Simulation summary

According to DD-PBE0, a-InGaZnO4:O_i (site whose relaxed q = 0 state is a peroxy group, bonds in Å: first O to Ga 1.88 and Zn 2.07, second O to Zn 2.00 and 2.22) (remark: a learned potential made the glass; not checked against measurements, and a related check on crystals missed; a single hole may be bound too weakly; one site in one model; includes a lasting rearrangement of the glass; a lower form of another sort isn't counted) has a transition level below conduction band (0/-1) of 1.24 eV. At the ωB97M-V/SMD//B3LYP-D4 with no outer waters level, the complex formation equilibrium [Ga(H2O)6]³⁺ + C7H4O3²⁻ ⇄ [Ga(C7H4O3)(H2O)4]⁺ + 2 H2O in aqueous medium (ligand, in any protonation state: salicylate) (remark: this method missed its lab check; the method's mean absolute error on like measurements is 9.3 log units) shows a log10 of the binding constant at 25 °C of 34.5 and a standard Gibbs energy of reaction at 25 °C of -197.0 kJ/mol. At the ωB97M-V//ωB97X-D3(BJ) level, the gas-phase dissociation AsMe2(NEtMe)⁺ → AsMe2 + NEtMe⁺ (rearranged) (remark: not checked against measurements) shows a dissociation energy at 0 K of 0.32 eV. At the HSE06 ΔSCF on r2SCAN geometries level, an In atom (neighbours O at 2.04, 2.15, 2.30, 2.34 and 2.39 Å; H at 1.85 Å; nearest metal Zn at 3.03 Å; 1.85 Å from the defect) at an O vacancy holding two H (charge 0; as two H on metals; the missing O was bonded to 2 In and 1 Zn; nearest metals Zn at 2.0 Å, In at 2.1 Å, Zn at 2.9 Å, In at 3.1 Å and Zn at 3.4 Å) in amorphous In-Ga-Zn oxide (In:Ga:Zn = 2:1:2) (remark: not checked against measurements; a learned potential made the glass; includes a lasting rearrangement of the glass) shows a core-level In 3d binding-energy shift (relative to its element's mean in the defect-free film) of -0.02 eV. At the r2SCAN+rVV10//rev-vdW-DF2 level, the splitting of SiHCH3* into CH3* and SiH* on the (010) face of NiSi terminated by nickel and silicon (b the shortest axis, c the longest) (remark: not checked against measurements) shows a reaction energy (each species adsorbed separately) of -0.04 eV. At the r2SCAN molecular dynamics level, one impact of a neutral 25 eV Ar atom on HfO2(-111) (monoclinic, fluorinated, 18.3 F/nm²) (tilted 75° from normal incidence, impact parameter 0.66 Å relative to F 1.8 Å above the top and 1.29 Å relative to F 1.0 Å above the top, 0 K, depth referenced to the highest host atom (negative above)) (remark: one trajectory, not a mean) shows a gain in potential energy (at 36.7 fs) of 0.11 eV, a gain in potential energy (at 42.7 fs) of 0.17 eV, a gain in potential energy (at 60.5 fs) of 0.41 eV, a gain in potential energy (at 75 fs) of 5.24 eV, a gain in potential energy (at 102.9 fs) of 3.69 eV and a gain in potential energy (at 125.6 fs) of 6.20 eV. At the HSE06 on r2SCAN geometries level, an O atom (bonded to 3 Zn; 3.95 Å from the defect) at interstitial H (charge +1; as a hydroxyl; nearest metals Zn at 2.6 Å, Zn at 2.6 Å, Zn at 2.7 Å, Zn at 3.1 Å and Ga at 3.4 Å) in amorphous Ga-Zn-O with Ga:Zn = 1:5 (remark: such values missed their lab check; a learned potential made the glass; includes a lasting rearrangement of the glass) shows a quadrupole coupling C_Q of ¹⁷O of 5.01 MHz. At the harmonic transition-state theory on r2SCAN+rVV10//rev-vdW-DF2 level, SiH(CH3)3* → Si(CH3)3* + H* on Ru(0001) at an hfac precoverage of 1.3 nm⁻² (1.59 nm² cell, hfac: hexafluoroacetylacetonate) (remark: the same calculation in rev-vdW-DF2 missed its lab check on clean surfaces' barriers; an adsorbed state may be short-lived; it may split as it lands; no saddle was found on the path; may be too fast, as any rise to the separated fragments isn't counted) shows a log10 of the forward rate constant in s⁻¹ (200 °C) of 12.4, a log10 of the forward rate constant in s⁻¹ (300 °C) of 12.6 and a log10 of the forward rate constant in s⁻¹ (400 °C) of 12.7.